DFT results

HSE06 with independent particles, at long wavelengths run on Mg3Sb2As2O6F6 [Fmm2], wavelength: 589 finished: long-wave refractive index by independent particles on HSE06's bands = 1.76, long-wave birefringence by independent particles on HSE06's bands = 0.012
the study of a defect (r2SCAN, against HSE06's band edges) run on Nd3La5O12 [No. 24], O vacancy (V_O) finished: mid-gap formation energy of an O vacancy at the oxygen-poor limit = -1.54 eV
DFT (LDA) run on Nb2N3 (101) surface [No. 62] finished: surface energy = 2.01 J/m2
DFT-HSE06 run on cadmium hydroxyfluoride [No. 164] finished: calculated least direct gap = 3.94 eV
DFT-HSE06 run on zinc silicate-III finished: complexity factor of the electrons in HSE06 = 1, electron mass in HSE06, in the lightest direction = 0.38 mₑ, electron mass in HSE06, in the heaviest direction = 0.41 mₑ, least vertical distance from the electrons' band to the next, near its edge, in HSE06 = 1.68 eV, assured complexity factor of the electrons in HSE06 = 1, assured density-of-states mass of the electrons in HSE06 = 0.39 mₑ
DFT-r2SCAN run on Tc2V3 (102) surface [No. 139] finished: surface energy = 3.51 J/m2
DFT-r2SCAN run on PdMgBr6 [No. 163] finished: energy of formation = -0.84 eV/atom
DFT-r2SCAN run on Ba2GeSe3 [No. 144] finished: bulk modulus = 31 GPa